DFT results

## Li2Mn4CdP4 (P222, #16)
r²SCAN results
density ρ: 3.90 g/cc
energy relative to competing phases: 21 meV per atom
E_coh: 3.39 eV atom⁻¹

## Cs3LaCl6 (Fm-3m, #225)
r²SCAN results
density ρ: 2.84 g/cc
energy relative to competing phases: 85 meV per atom
E_coh: 3.81 eV atom⁻¹

## Mn4Fe5Co6Si5 (I-4, #82)
r²SCAN results
density ρ: 7.65 g/cc
energy relative to competing phases: 56 meV per atom
E_coh: 4.74 eV atom⁻¹
density of states at the Fermi level: 0.53 per eV per atom

## PbHfN2 (P4/nmm, #129)
r²SCAN results
density ρ: 10.65 g/cc
energy relative to competing phases: 233 meV per atom
E_coh: 5.55 eV atom⁻¹

## CsKIBr (C2/m)
GGA-PBE results
density ρ: 2.66 g/cc
energy relative to competing phases: 55 meV per atom
E_coh: 2.69 eV atom⁻¹

## KNa2AuO2 (Pnnm, #58)
GGA-PBE results
density ρ: 4.61 g/cc
energy relative to competing phases: -14 meV per atom
E_coh: 3.15 eV atom⁻¹

## Ra3Mo2O5N2 (I4/mmm, #139)
r²SCAN results
density ρ: 8.43 g/cc
energy relative to competing phases: 97 meV per atom
E_coh: 5.33 eV atom⁻¹

## V5S4 (I4/m, #87)
LDA results
density ρ: 5.33 g/cc
density of states at the Fermi level: 0.59 per eV per atom